According to DFT (PBEsol), LuCuGe [P63/mmc] (remark: without LO-TO splitting) has an ω_max(Γ) of 255 cm^-1.
At the PET-MAD-S 1.6 (machine-learned potential) level, RbKBr2 [Fm-3m] (remark: without LO-TO splitting) shows an ω_max(Γ) of 88 cm^-1.